DFT results

Compound	Symmetry	System	Theory	Remark	A_iso(⁶⁹Ga) [MHz]	⁶⁹Ga anisotropic hyperfine parameter b (A∥ = a + 2b) [MHz]
beta-Ga2O3	C2/m	C on O's site next to N on O's site, charge 0, spin 1/2, on the O site with 3 Ga at a mean 1.87 Å and the O site with 3 Ga at a mean 1.87 Å, about Cs symmetry, nucleus: Ga with 4 O at 1.84 to 1.87 Å, 4.75 Å from the atom with the most spin, mean of 2 alike	DFT-HSE06	this charge is never the stable one; the isotropic part lacks core polarization	13.3	1.45
InGaZnO4	P2/m	Mg on Zn's site next to Zn on Ga's site, Ga and Zn ordered in rows, charge 0, spin 1/2, about C1 symmetry, nucleus: Ga with 5 O at 1.88 to 2.00 Å, 1.94 Å from the atom with the most spin	DD-PBE0 on HSE06 geometries	the isotropic part lacks core polarization	-66.3	1.12
gallium nitride	-	native N interstitial, charge +1, spin 1, about Cs symmetry, nucleus: Ga with 4 N at 1.96 Å, 2.91 Å from the atom with the most spin	DD-PBE0 on HSE06 geometries	the isotropic part lacks core polarization	-8.55	0.66